First-principles data

crystal & functional & remark & result \\
\hline
HfO₂/crystalline HfTaC₂ interface, interfacial oxygen 4.5 nm⁻² & r²SCAN & a learned potential made the glass & work function of the parted electrode 4.949 eV \\
NdMg₂(100) deposited on AlInAs₂(100) [zincblende (110)] & r2SCAN+rVV10 & - & shortest distance across 2.66 Å; interface dipole -1.37 eV \\
HfO₂/NbTi interface & r²SCAN & a learned potential made the glass; this method failed a lab check: effective work function on HfO₂ & effective work function 3.644 eV \\
Sr₃SnO(111) on hexagonal MoTe₂(0001) & r2SCAN+rVV10 with HSE06 band edges & this method failed a lab check: a barrier's change between two metals on one substrate & electron barrier 0.27 eV; hole barrier 0.94 eV \\
Ag₂BaSnSe₄(001) deposited on ScAlN₂(110) [wurtzite (10-10)] & r2SCAN+rVV10 & - & work of separation 0.82 J/m²; shortest distance across 2.14 Å; interface dipole 1.21 eV \\
RuO₂ contact to GaN(0001) & r2SCAN with HSE06 band edges & this method failed its lab check & electron barrier 0.99 eV; hole barrier 2.16 eV \\
InP/In0.4375Al0.5625As0.875P0.125 on InP(001) & HSE06+SOC & - & electron barrier from the first layer into the second 0.351 eV; hole barrier from the first layer into the second -0.140 eV; calculated first layer's gap 1.384 eV; calculated second layer's gap 1.596 eV \\
TaSi₂(0001) deposited on NbB₂(0001) & r2SCAN+rVV10 & - & work of separation 5.22 J/m²; shortest distance across 2.49 Å; contact potential -0.31 eV \\